Simulation summary

O interstitial near the amorphous Al2O3/amorphous SiO2 interface, in a-Al2O3, 2.6 Å from interface 1, bonded to 1 Al + 1 Si for q = +1 and 1 Al + 1 Si for q = -2 by DFT-HSE06 (remark: one site in one model; a metastable level; the glass itself may hold the carrier; the defect moves or rebonds away from this site; this method missed its lab check) -> Fermi level above the amorphous Al2O3 VBM at which charge states +1 and 0 have equal formation energy 0.99 eV, thermodynamic transition level (+1/0), energy below the conduction band minimum of amorphous Al2O3 4.45 eV, Fermi level above the amorphous SiO2 VBM at which charge states +1 and 0 have equal formation energy 1.51 eV, thermodynamic transition level (+1/0), energy below the conduction band minimum of amorphous SiO2 5.96 eV